Simulation summary

Within HSE06, the (110) surface of NiO2F in C222_1 (4.0 Å thin film) (remark: doubtful) is found to have an electron affinity χ of 5.08 eV. BiMoN3 in C2/c was studied in PET-MAD-S 1.6 (machine-learned potential), where its V/N equals 16.4 Å3/atom. Within r2SCAN, the (11-20) surface of BeZn2Te3 in P3m1 (4.2 Å thin film) is found to have an electron affinity χ of 2.84 eV. Within HSE06, the (010) surface of Sr2CaAu in Pnma (15.5 Å thin film) is found to have a work function Φ of 2.55 eV. Within PBEsol, Ag_Si in Ru2Si in Pnma (substituted fraction x = 1/8) is found to have a N(E) within ~0.4 eV of EF of 0.895 states/eV per atom. Within LDA, neutral Pd_i in YAgPd6O8 in Pm-3 (32-atom simulation cell, with respect to the elemental phases) (remark: doubtful: it includes the strain energy of another functional's geometry) is found to have a ΔEf of 2.12 eV. Rh_Co in Heusler Co2MnGa in Fm-3m (substituted fraction x = 1/16) was studied in r2SCAN, where its N(E) within ~0.4 eV of EF equals 0.704 states/eV per atom, its spin polarization near the Fermi level equals 16.86 %, its net magnetic moment of the simulation cell (spin only) equals 34.8 μ_B and its highest spin magnetic moment among all atomic sites equals 3.049 μ_B. Within r2SCAN+SOC, Cd_Al in YAlN2 in P-4m2 (substituted fraction x = 1/8) (remark: doubtful: it includes the strain energy of another functional's geometry) is found to have an energy of substitution of 3.38 eV. Neutral In_As (site 2 of 2) in In6P2As3Sb in P-4m2 (24-atom simulation cell, with respect to the elemental phases) was studied in r2SCAN, where its ΔEf equals 2.40 eV. Mg3Sn5O8 in Pm was studied in HSE06+D3(BJ), where its computed maximum bandgap in the neighbourhood of the Fermi energy equals 1.171 eV and its computed HOMO-LUMO gap equals 1.171 eV. Within MACE-MPA-0+D3(BJ) (machine-learned potential), NaAgAl2Se4 in I-4 is found to have a V/N of 24.9 Å3/atom. Neutral As_P (site 2 of 6) in ordered In0.5Ga0.5P0.75As0.25 in Pm (32-atom supercell) was studied in HSE06, where its avg. 1NN radial relaxation around the defect (+ outward, − inward) equals 0.053 angstrom and its max. displacement of host atoms equals 0.069 angstrom.